DFT results

## mitrofanovite Pt₃Te₄ (space group #166), isolated Ba solute atom
r2SCAN+rVV10 results
remark: it replaces Te
heat of solution at saturation: 1.46 eV
change of volume: 10.4 Å³ per solute atom